crystal  symmetry  case  lab value  theory  remark  result
WCu5(10-10) slab  #182  film thickness 3.9 Å  -  PBE  -  surface energy 1.69 J/m2
wurtzite magnesium oxide  -  N substitutional on O, N doping level: 6.25%  -  HSE06  -  computed gap between filled and empty levels 2.609 eV; net spin moment of the cell 1 μB; largest spin moment on one atom 0.538 μB
BaAuAs  #194  Ca substitutional on Ba, 1 of 8 replaced  -  LDA  -  computed gap between filled and empty levels 0.000 eV
SnHgSe2  Cm  sheet, 1 layer  -  PBE+D3  doubtful  electron affinity 4.17 eV
HfZr3Si4S4  I4mm  -  -  PBEsol  -  volume 16.5 Å³/atom
ordered GaSe0.5S0.5  -  neutral Ga vacancy (next to 1 Ga, 2 S and 1 Se) in a sheet, 36 atoms per supercell, pure elements as reference  -  PBE  -  formation energy 2.75 eV
MgZnI4  P2/m  sheet, 1 layer  -  r2SCAN+rVV10  doubtful: it includes the strain energy of another functional's geometry  formation energy -1.09 eV/atom
SnPbSSe  -  neutral Sn-on-Pb antisite defect in a sheet, 36-atom supercell  -  PBE  doubtful  electron affinity 3.26 eV
AgFeGa4Se8  #1  Bi substitutional on Se (site 2 of 4), 1 of 16 replaced  -  PBE  -  substitution energy 1.11 eV
ordered WS0.5Se1.5  #12  sheet, 2-layer slab  -  LDA  -  hole mass (harmonic mean over directions) 1.145 m_e
SnPbGe2Se4  #123  -  -  LDA  -  elastic Debye temperature 276.2 K
stishovite (silica)  #136  (001) facet, film thickness 4.0 Å  SiO2 (phase not stated): electron affinity = 0.9 eV  PBE+D4  -  electron affinity 5.14 eV
C49 titanium disilicide  #63  -  band gap = 0 eV (C49, metallic, no gap)  optB88-vdW  -  computed band gap 0.00 eV
Al2Ni  #164  -  -  r2SCAN  -  density of states within about 0.4 eV of the Fermi level 0.400 states/eV per atom
yttrium nitride  -  (001) film, thickness of about 15 Å, with substitution of the outermost Y by La  -  PBE0@PBE  doubtful  computed band gap 1.77 eV
rhombohedral lithium niobate(11-20) slab  #161  film thickness 7.7 Å  -  PBEsol  -  ionization energy 7.20 eV
Na2H6SeSO10  #1  -  -  r2SCAN+rVV10  -  computed widest gap near the Fermi level 4.759 eV; computed gap between filled and empty levels 4.759 eV
magnesium germanium nitride(11-20) slab  #156  film thickness 6.5 Å  -  PBE+D3  -  ionization energy 5.07 eV
alpha-titanium  -  -  -  PBE  -  density of states within about 0.4 eV of the Fermi level 1.252 states/eV per atom
Ruddlesden-Popper barium orthostannate(001) slab  #139  film thickness 6.6 Å  -  vdW-DF-cx  -  ionization energy 3.36 eV
IrPt3Si4  #6  Sb substitutional on Si (site 4 of 4), 1 of 16 replaced  -  PBEsol  -  density of states within about 0.4 eV of the Fermi level 0.250 states/eV per atom
BaPb3(0001) slab  #166  film thickness 22.9 Å  -  r2SCAN  -  density of states within about 0.2 eV of the Fermi level 0.453 states/eV per atom
nickeline (nickel arsenide)  -  (10-10) facet, film thickness 12.5 Å  -  PBEsol  -  density of states within about 0.2 eV of the Fermi level 0.592 states/eV per atom
ordered SnS1.5Te0.25Se0.25  #160  -  -  r2SCAN  -  hole mass (harmonic mean over directions) 0.933 m_e; shear modulus (Hill average) 26.02 GPa; Young's modulus (Hill average) 64.68 GPa; highest zone-centre vibration of the computed cell 302.9 cm⁻¹; Poisson's ratio (Hill average) 0.243; longitudinal speed of sound in a polycrystal 4.016 km/s
BiSeI  Pnma  neutral I vacancy, 24-atom cell, from the pure elements  -  SevenNet-l3i5 (machine-learned potential)  doubtful: it includes the strain energy of another functional's geometry  formation energy 1.10 eV
GeSiN2O  #8  neutral O vacancy (next to 2 Si), 30-atom supercell  -  PBEsol  -  mean outward shift of the defect site's first shell of neighbours -0.236 Å; largest shift of a host atom 0.244 Å
TiWO4  I-4m2  (100) surface, 7.8 Å film  -  r2SCAN+SOC  -  density of states within about 0.2 eV of the Fermi level 0.148 states/eV per atom
CsCl-type ruthenium aluminide(110) slab  -  film thickness 16.8 Å  -  PBEsol  -  surface energy 2.57 J/m2
zinc-blende SiGe  F-43m  (110) surface, 7.8 Å film, hydrogen-capped  -  r2SCAN+rVV10  -  electron affinity 3.27 eV
NiCu2(111) slab  #225  film thickness 9.5 Å  -  LDA  -  work function 5.45 eV
θ-Al2O3  C2/m  (100) surface, 11.6 Å film  bulk Al2O3 (θ, C2/m): band gap = 7.4 eV  HSE06  -  computed band gap 5.98 eV
iron diantimonide(001) slab  #58  film thickness 6.2 Å  -  PET-OMat-S (machine-learned potential)  -  surface energy 0.91 J/m2